Calculated properties

According to DFT (r2SCAN), a neutral vacancy on the tellurium sublattice (next to 2 Cd and 2 Mg) in orthorhombic Cd₃Mg₂Se₂Te₃ in Imm2, orthorhombic (supercell of 30 atoms) has a mean outward relaxation of the nearest neighbours around the defect of -0.183 Å and a greatest distance moved by any host atom of 0.837 Å.
According to DFT (r2SCAN), a neutral Mg-on-Sb antisite in BaMg2Sb2 in C2/c (40-atom cell) has a mean outward relaxation of the nearest neighbours around the defect of -0.060 Å and a greatest distance moved by any host atom of 0.854 Å.